Calculated properties

- BaHf4Se8 (R-3m): r2SCAN meta-GGA shear modulus 23 GPa, modulus of elasticity 57 GPa
- grumiplucite (Bi₂HgS₄) (#12): r2SCAN+rVV10 ΔEf -0.40 eV per atom
- Ca₂Bi₁₀O₁₇ (calcium bismuth oxide) (#1), niobium-for-bismuth substitution: the study of a defect in HSE06 (with r2SCAN+rVV10's lattice and size correction) donor ionisation energy EC − ED calculated with HSE06 0.05 eV, deepest defect energy level above the VBM or below the CBM, whichever is closer (DFT-HSE06) 1.22 eV
- Ge2As2Se5 (P-3m1), interstitial Cu: a hydrogen-like model (on r2SCAN+rVV10's band mass) (remark: a hydrogen-like estimate) donor level below the CBM 0.00 eV, trap depth of the deepest defect level, relative to the nearest band edge 0.00 eV
- Fe4Ni5 (P4/mmm), (001) surface: r2SCAN meta-GGA surface energy 2.63 J/m2
- intermetallic Cu₄Au₃Al (#123), (111) surface plane: r2SCAN meta-GGA electron work function 4.76 eV
- intermetallic MnCo₂Ga₄ (#123): r2SCAN meta-GGA K0 110 GPa
- BiGeLa (#63), face: (0 1 0), rich: Bi: r2SCAN+rVV10 E_surf of the energetically preferred (010) termination in the Bi-rich limit 0.68 J/m2